We ran PBEsol on the Zn-Au-Sn compound ZnAu<sub>2</sub>Sn (space group #225) (remark: doubtful: the cell is unstable against strain in DFT) and found that its elastic constant C11 is 89.20 GPa, its elastic constant C12 is 104.2 GPa and its elastic constant C44 is -37.60 GPa.

We ran EAM (force field) on WFe5 (space group P-62m) and found that its elastic constant C11 is 58.29 GPa, its elastic constant C12 is 303.9 GPa, its elastic constant C13 is 55.21 GPa, its elastic constant C33 is 227.5 GPa and its elastic constant C44 is 13.95 GPa.

When the Ti-Cu-Pt compound TiCu<sub>2</sub>Pt<sub>2</sub> (space group #139) is calculated with PBEsol (remark: doubtful: the cell is unstable against strain in DFT), the elastic constant C11 is 166.4 GPa, the elastic constant C12 is 229.4 GPa, the elastic constant C13 is 171.6 GPa, the elastic constant C33 is 361.1 GPa and the elastic constant C44 is 99.07 GPa.

We ran SevenNet-0 (machine-learned potential) on Na2CoO2 (space group R-3m) and found that its elastic constant C11 is 63.80 GPa, its elastic constant C12 is 64.09 GPa, its elastic constant C13 is 0.31 GPa, its elastic constant C33 is 0.53 GPa and its elastic constant C44 is -0.07 GPa.